| Compound | Space group | Method | Result | expt. |
|---|---|---|---|---|
| cubic Bi₄Hg₃Sr₃ | I4̄3d | r2SCAN+rVV10 | mass density 9.12 g cm⁻³; E_coh 2.48 eV/atom | - |
| monoclinic MgBaAs₂S₅ | C2 | r2SCAN+rVV10 | mass density 3.30 g cm⁻³; energy relative to the most stable decomposition products 75 meV per atom; E_coh 3.84 eV/atom | - |
| monoclinic Ru₂Ga₂Cu₃CaO₁₂ | C2/m | r2SCAN | mass density 6.35 g cm⁻³; energy relative to the most stable decomposition products 7 meV per atom; E_coh 4.80 eV/atom | - |
| orthorhombic CrK₃O₄ | Fmm2 | r2SCAN+U | mass density 2.81 g cm⁻³ | - |
| monoclinic WCrZnO₇ | P2₁ | r2SCAN | mass density 4.20 g cm⁻³; energy relative to the most stable decomposition products 88 meV per atom; E_coh 5.18 eV/atom | - |
| beta-KBH₄ | - | r2SCAN | mass density 1.25 g cm⁻³; E_coh 3.19 eV/atom | KBH4 (Fm-3m): density 1.21 g/cm³ |
| monoclinic ThCCl | C2/m | HSE06+D3 | mass density 7.45 g cm⁻³ | - |
| tetragonal MnCuKF₆ | I4̄m2 | r2SCAN | mass density 3.63 g cm⁻³; energy relative to the most stable decomposition products 17 meV per atom; E_coh 4.06 eV/atom; DOS at the Fermi level 0.02 per eV per atom | - |
| triclinic TcTiS₂Br₂ | P1̄ | r2SCAN+rVV10 | mass density 4.83 g cm⁻³; energy relative to the most stable decomposition products 60 meV per atom; E_coh 4.56 eV/atom | - |
| rhombohedral CoO₂H | R3m | r2SCAN+U+rVV10 | mass density 5.01 g cm⁻³; energy relative to the most stable decomposition products -26 meV per atom | CoO2H (R-3m): density 4.72 g/cm³ |
| tetragonal VHf₂Te₂ | I4/mmm | r2SCAN+rVV10 | mass density 9.38 g cm⁻³; energy relative to the most stable decomposition products 38 meV per atom; E_coh 5.28 eV/atom; DOS at the Fermi level 0.46 per eV per atom | - |
| MoF3 | Im-3 | r2SCAN | mass density 3.48 g cm⁻³; energy relative to the most stable decomposition products 33 meV per atom; E_coh 4.63 eV/atom | MoF3 (VF3 type, rhombohedral, R-3c): density 4.64 g/cm³ (powder, directly observed density, not X-ray) |